We ran r2SCAN+rVV10 on C₈H₈N₂S (#2) and found that its C45 is -4.3 GPa, its C46 is 0.7 GPa and its C56 is 0.5 GPa.
We ran r2SCAN shifted to the HSE06 gap on Ca₂Na₃O₆Tc (#12) and found that its n (λ = 589 nm, E at 36° to a) is 0.93, its refractive index at 589 nm at 46° to the c axis is 0.93 and its 589 nm refractive index along an indicatrix axis inclined at 28° to b is 1.76.
When Nb3Fe8Al (P3m1) is calculated with r2SCAN, the orbital-resolved DOS at EF for Nb 4d (eV⁻¹ per Nb atom) is 1.17, the orbital-resolved DOS at EF for Fe 3d (eV⁻¹ per Fe atom) is 0.57 and the orbital-resolved DOS at EF for Al 3p (eV⁻¹ per Al atom) is 0.24.
We ran r2SCAN on CrP₂S₇Tl (#5) and found that its closest P–S contact distance is 2.01 Å, its closest Cr–S contact distance is 2.42 Å and its closest Tl–S contact distance is 3.37 Å.